{"compound": "NiPtFeMo", "space_group": "I4̄m2", "method": "HSE12s", "net magnetization [μ_B/atom]": 0.9}
{"compound": "Al₄CoRu₃", "space_group": "I4/mmm", "system": "(1 0 0) surface plane, d_slab = 6.2 Å", "method": "vdW-DF-cx", "net magnetization [μ_B/atom]": 0.1}
{"compound": "Sr2IrO3", "system": "(100) film, about 7 Å thick (on the ordered crystal's own axes), with Rh for the outermost Ir", "method": "DFT-PBEsol", "net magnetization [μ_B/atom]": 0.0}
{"compound": "Ce₂LiO₃H", "space_group": "Immm", "system": "(1 0 0) surface plane, d_slab = 6.9 Å", "method": "hybrid DFT (HSE06)", "net magnetization [μ_B/atom]": 0.3}